First-principles data

We ran mBEEF on CaZrP (P4/nmm) and found that its density of states within about 0.2 eV of the Fermi level is 0.242 states/eV per atom.

We ran SevenNet-l3i5 (machine-learned potential) on the (10-10) surface of Hf6NO (R-3) (8.0 Å film) and found that its surface energy is 1.2 J/m2.

When Pt₅Se₉Te (P1) is calculated with DFT-HSE06, the density of states within about 0.4 eV of the Fermi level is 0.186 states/eV per atom.

When Mg₅In₂Sn₂ (C2/m) is calculated with PET-MAD-S 1.6 (machine-learned potential), the volume is 24 Å³/atom.

When BaNi₂Ge (P6₃/mmc) is calculated with HISS, the density of states within about 0.4 eV of the Fermi level is 0.486 states/eV per atom.

When a neutral missing In atom (v_In) in In₄Ga₃AlSe₈ (P4̄2m) (32-atom cell) is calculated with DFT-r2SCAN, the mean outward shift of the defect site's first shell of neighbours is -0.149 Å and the largest shift of a host atom is 1.764 Å.

We ran DFT-HSE06 on a neutral Se vacancy in W2SeTe3 (P-6m2) (48-atom cell, from the pure elements) (remark: doubtful: it includes the strain energy of another functional's geometry) and found that its formation energy is 4.0 eV.

We ran r²SCAN+D3(BJ) on a Zr dopant on a Sr site (Zr_Sr) in SrCu₂O₂ (I4₁/amd) (1 in 6) and found that its calculated widest gap near the Fermi level is 0.488 eV and its calculated gap between filled and empty levels is 0.488 eV. As measured, undoped SrCu2O2 (tetragonal, I41/amd) has an optical gap of 3.3 eV (direct, approximate).

We ran DFT-PBEsol on Co2HfSi2 (I4/mmm) and found that its density of states within about 0.4 eV of the Fermi level is 0.549 states/eV per atom.

When MgScGa (P63/mmc) is calculated with DFT-HSE06, the density of states within about 0.2 eV of the Fermi level is 0.157 states/eV per atom.

We ran DFT-PBEsol on a (100)-cut slab of TiCo₂Al (about 9 Å thick (on the ordered crystal's own axes), with Ni for the outermost Al) (remark: doubtful: the cells may be in different spin or electronic states, so their differences needn't come from the stated change) and found that its magnetic moment is 0.2 μB/atom.

When a Se dopant on a Te site (Se_Te) in Mg₃HgTe₄ (P4̄3m) (1 in 16) is calculated with DFT-r2SCAN, the lattice constant a is 6.460 Å, the mean distance from the doped site to its 4 nearest neighbours is 2.644 Å and the change in volume per atom is -1.423 %.

We ran DFT-r2SCAN on Ga₃SiCP₃ (Pm) and found that its mean distance from P to its 4 nearest neighbours is 2.314 Å.

When a Pt dopant on a Pd site (Pt_Pd) in Y₃Ir₂Pd (C2/m) (1 in 4) is calculated with optB88-vdW (remark: doubtful: it includes the strain energy of another functional's geometry), the substitution energy is -0.6 eV.

We ran DFT-r2SCAN on Cu₄PtAg₄ (I4/mmm) (remark: doubtful: the cell and its end members may not have kept one structure) and found that its energy of mixing from Pt5Ag4 and Cu5Ag4 in the I4/mmm structure is -43.12 meV/atom.

When an Ag dopant on a Mg site (Ag_Mg) in MgSc₂Ni (P4/mmm) (1 in 8) is calculated with SevenNet-0 (machine-learned potential), the substitution energy is -0.3 eV.

When an In dopant on an Au site (In_Au) (8-fold site) in Ca₂Au₃Zn₄Sn (C222) (1 in 9) is calculated with DFT-PBEsol, the substitution energy is 0.5 eV.

When Ti₃HfCN₃ (Amm2) is calculated with DFT-PBEsol, the density of states within about 0.4 eV of the Fermi level is 0.348 states/eV per atom.

We ran DFT-PBEsol on a (112̄0)-oriented Mg₂Cd₃STe₄ surface (R3m) (8.9 Å film) and found that its surface energy is 0.3 J/m2.

We ran DFT-r2SCAN on P substituting for N in Sr3MgN (R-3m) (1 in 7) and found that its lattice constant a is 7.696 Å, its lattice constant c is 9.423 Å, its mean distance from the doped site to its 6 nearest neighbours is 2.962 Å and its change in volume per atom is 4.608 %.

We ran r²SCAN+D3(BJ) on a sheet of TaSn3S4Se4 (Pm) (2 layers) and found that its cleavage energy is 0.3 J/m2.

We ran DFT-PBEsol on a Pb dopant on a Sc site (Pb_Sc) (site 2 of 2) in Sc₂InAlN₄ (P4mm) (1 in 8) and found that its calculated gap between filled and empty levels is 0.000 eV.

We ran DFT-PBEsol on Rb substituting for Cs in Cs2InF5 (P4/mmm) (1 in 8) and found that its substitution energy is 0.2 eV.

When neutral antisite Pt on the Ag sublattice (Pt_Ag) (site 1 of 2) in Pt₃Ag₄ (R3) (28-atom cell) is calculated with DFT-r2SCAN, the density of states within about 0.4 eV of the Fermi level is 0.630 states/eV per atom.

We ran DFT-HSE06 on neutral antisite P on the Ni sublattice (P_Ni) in UNi₂P₂ (I4/mmm) (25-atom cell) and found that its density of states within about 0.4 eV of the Fermi level is 0.415 states/eV per atom, its spin polarisation near the Fermi level is -2.60 %, its net spin moment of the cell is 12.38 μB and its largest spin moment on one atom is 1.968 μB.

When an As dopant on a Nb site (As_Nb) in potassium metaniobate (Pm) (1 in 8) is calculated with DFT-PBEsol (remark: doubtful: the cells may differ in a second way, such as a distortion that only some of them made, so their differences needn't come from the stated change), the lattice constant a is 4.056 Å, the lattice constant b is 3.934 Å and the lattice constant c is 3.934 Å.

We ran DFT-PBEsol on a (110)-oriented Ir₃Rh₂ surface (I4/mmm) (5.7 Å film) and found that its surface energy is 3.1 J/m2.

We ran DFT-r2SCAN on the (101) surface of V8Sn (I4/mmm) (11.5 Å film) and found that its surface energy is 2.3 J/m2.

We ran DFT-PBEsol on an As dopant on a Ga site (As_Ga) in wurtzite gallium mononitride (1 in 18) and found that its substitution energy is 4.0 eV.

We ran DFT-PBEsol on a (100)-oriented K₂AgVSe₄ surface (Fddd) (4.4 Å film) and found that its electron affinity is 3.8 eV.

When a (101̄0)-oriented Cs₃ClBr₂ surface (P3̄m1) (13.0 Å film) is calculated with PBEsol+D3(BJ), the ionization potential is 4.5 eV.

We ran r²SCAN+rVV10 on an As dopant on a Sb site (As_Sb) (site 4 of 5) in Ga₃Al₃PSb₅ (Pmm2) (1 in 10) and found that its substitution energy is -0.5 eV.